DFT results

Al2Te3 (Cc, monoclinic)
functional: r2SCAN+rVV10
bulk modulus K: 30 GPa

La2FeIr4P3 (P-4m2)
functional: DFT-r2SCAN
Ir–P nearest-neighbor distance: 2.36 Å
Fe–Ir nearest-neighbor distance: 2.42 Å
La–P nearest-neighbor distance: 3.15 Å